r²SCAN+rVV10 predicts that monoclinic Ge₃As₂P [No. 12] has a mean linear thermal expansion coefficient at 300 K within the full quasi-harmonic approximation (r2SCAN) of 7.0 ×10⁻⁶ K⁻¹, a percentage of the positive CTE contribution offset by negative-Grüneisen modes at 300 K (r2SCAN) of 4 %, a r2SCAN linear thermal expansion coefficient (LTEC) along the direction of maximum expansion at 300 K of 8.9 ×10⁻⁶ K⁻¹, a lowest linear thermal expansion coefficient in any direction at 300 K (r2SCAN) of 5.0 ×10⁻⁶ K⁻¹ and a thermal expansion coefficient along the axis of lowest expansion at 300 K from dispersion-corrected r2SCAN of 5.0 ×10⁻⁶ K⁻¹.